According to r²SCAN, Pt₅Cu₃ in R3̄m, no. 166 has a bulk modulus of 233 GPa.
According to r²SCAN, Sc₃MnPd₂ in Pmmm, no. 47 has a quadrupole coupling size (Pd) of 47.8 MHz and a highest NQR line (Pd) of 14.3 MHz.
At the r²SCAN level, Ca₃Rh₆Sn₅ in Pmmn, no. 59 shows a states at the Fermi level of 0.34 per eV per atom.
According to r²SCAN, Ag5In in C2/m has a formation energy of 0.0 eV per atom.
At the r²SCAN level, Ga3Al5 in Cmmm shows a resistivity times mean free path along worst axis of 5.86 ×10⁻¹⁶ Ω m².
According to r2SCAN+rVV10, Fr₂BrCl₇ in I4/mmm, no. 139 has an energy above hull of 40 meV/atom, a density of 3.99 g/cm³ and a formation energy with spin-orbit coupling of -1.053 eV/atom.
At the r2SCAN shifted to the HSE06 gap + spin-orbit coupling level, CsAgI₂ in I4/mcm, no. 140 shows an onset of direct absorption at 1 per μm of 3.62 eV, a calculated onset above band gap of 0.13 eV, an onset of direct absorption at 10 per μm of 4.50 eV, a direct absorption at 589 nm of 0.00 per μm and an efficiency of an ideal solar cell 0.5 μm thick by direct absorption of 0.9 %.
At the r²SCAN level, Sr₄GaSn in C2/c, no. 15 shows a calculated band gap with spin-orbit coupling of 0.00 eV.
According to r²SCAN, Ca₂B₈O₁₃(OH)₂ in P1̄, no. 2 has an electrons per atom (filled shells, H 1s) of 0.3, a band centre from the valence band top (filled shells, H 1s) of -5.98 eV, an electrons per atom (filled shells, B 2p) of 1.1, a band centre from the valence band top (filled shells, B 2p) of -5.23 eV, an electrons per atom (filled shells, O 2p) of 5.0 and a band centre from the valence band top (filled shells, O 2p) of -3.08 eV.
At the r²SCAN level, Nb4MoRu in P4/mmm shows a bulk modulus of 218 GPa.
According to r²SCAN, Sr3Pd2Ag9 in Immm has a plasma frequency of 4.60 eV, a rms Fermi velocity of 7.20 ×10⁵ m/s, a resistivity times mean free path of 17.8 ×10⁻¹⁶ Ω m², a lowest plasma frequency of 4.33 eV, a highest plasma frequency of 4.90 eV and a resistivity times mean free path along best axis of 16.0 ×10⁻¹⁶ Ω m².
According to HSE, In2Cr2F7 in Cmmm has a calculated band gap of 0.0 eV.